DFT results

* the aqueous cleavage of the Si-N bond of Si(NHSiH3)(NH2)2-NH2 (a cluster model of silicon nitride) by acid hydrolysis with H3O⁺, 3 further explicit waters, etchant at 1 mol/L, associative path: LC-ωPBE-D3(BJ)/SMD//B3LYP-D4 (remark: this method missed its lab check) Gibbs energy of the product complex relative to the separated reactants (25 °C) -119.0 kJ/mol
* gaseous nOctSH, name: 1-octanethiol: CCSD(T)//ωB97X-D3(BJ) vertical ionization energy 9.14 eV, adiabatic ionization energy 8.78 eV
* a-InGaZnO4 cooled at a rate of 3 × 10¹² K/s, O atom (bonded to 1 In, 1 Ga and 2 Zn; 3.71 Å from the defect) at interstitial H (charge -1; as H on metal; nearest metals Zn at 1.7 Å, In at 2.0 Å, Ga at 2.4 Å, Zn at 3.0 Å and Ga at 3.1 Å): r2SCAN meta-GGA (remark: not checked against measurements; a learned potential made the glass; usually not the lowest form at this charge; without the cell's charged background, about 0.2 eV higher per unit of positive charge; with the core hole its sign may differ) initial-state O 1s binding-energy shift (relative to its element's mean in the defect-free film) -0.25 eV, initial-state O 1s binding-energy shift (relative to the same atom without the defect) -0.30 eV
* gas-phase reaction [GaMe2(vinyl)]2 → 2 GaMe2(vinyl): PBE0-D3(BJ) (remark: not checked against measurements) dissociation enthalpy at 298 K 69.2 kJ/mol, reaction entropy at 298 K and 1 bar 216 J/(mol K)